Simulation summary

DFT (PBEsol) predicts that AlAsGaSb [#160] ([0001] axis strained by +2%, remaining dimensions unchanged) has a lowest optical phonon frequency at Γ (imaginary shown as negative) of 56.09 1/cm.
DFT-LDA gives BaNb2O6Sr [#166] (using the BaSrTi2O6 cell parameters) a lowest optical phonon frequency at Γ (imaginary shown as negative) of -68.97 1/cm.
DFT (PBE) gives AlN4Sc2Y [#8] a lowest optical phonon frequency at Γ (imaginary shown as negative) of 166.9 1/cm.
MACE-MPA-0 (machine-learned potential) predicts that Al3C2Hf2N3 [#44] has a lowest optical phonon frequency at Γ (imaginary shown as negative) of -98.46 1/cm.
DFT-LDA predicts that tetragonal zirconium oxide has a lowest optical phonon frequency at Γ (imaginary shown as negative) of 143.4 1/cm, a mean electronic dielectric constant ε∞ of 5.595, a static refractive index n(0) averaged over directions of 2.365 and a refractive index difference ne − no of -0.110. Experiment gives it an electronic permittivity of 4.9 (tetragonal, average over directions). Experiment gives ZrO2 (baddeleyite, P21/c) a size of the birefringence of 0.07 (single crystal, at 589 nm). Experiment gives ZrO2 (tetragonal, P42/nmc) a refractive index of 2.05 (film, visible region, approximate).
SevenNet-l3i5 (machine-learned potential) gives Al2O6ScY [#155] a lowest optical phonon frequency at Γ (imaginary shown as negative) of -187.2 1/cm.
DFT (PBEsol) predicts that Al2CuZr [#129] has a lowest optical phonon frequency at Γ (imaginary shown as negative) of 125.3 1/cm.
PET-OMAD-S (machine-learned potential) predicts that Ta4GeC3 [P-43m] (+1.5% uniaxial strain along [001], other dimensions held) has a lowest optical phonon frequency at Γ (imaginary shown as negative) of -42.47 1/cm.
DFT (PBEsol) predicts that Ga4Al2P5Sb [Pm] (on the lattice of Ga4Al2As5Sb) has a lowest optical phonon frequency at Γ (imaginary shown as negative) of 58.98 1/cm.
PET-OMat-S (machine-learned potential) gives ZnSiN2 [P3m1] (+1.5% biaxial strain in the (0001) plane) a lowest optical phonon frequency at Γ (imaginary shown as negative) of 182.7 1/cm.
DFT (PBE) predicts that AsGaInP [#25] (under biaxial strain of +1% in the (100) plane) has a lowest optical phonon frequency at Γ (imaginary shown as negative) of 66.12 1/cm.
DFT (PBEsol) gives HfP2Sr [#166] (1.5 GPa) a lowest optical phonon frequency at Γ (imaginary shown as negative) of 112.0 1/cm.